Computed values

[PET-OMat-S (machine-learned potential)] Pb2NbTiO6 (P4/mmm, tetragonal), +3.6% equibiaxial strain in (110), other strain components zero: E_strained − E_unstrained = 37.84 meV/atom, average in-plane normal stress (+ tensile, − compressive) = 11.65 GPa